| Compound | Symmetry | Case | Theory | Remark | Average distance from the dopant site to its 2 nearest neighbors [Å] | Relative change in volume per atom [%] |
|---|---|---|---|---|---|---|
| LiLa2FeO6 | R-3, rhombohedral | substitutional germanium on the oxygen site, 1 of 24 replaced | HSE06 hybrid DFT | not the ground state | 1.803 | 11.11 |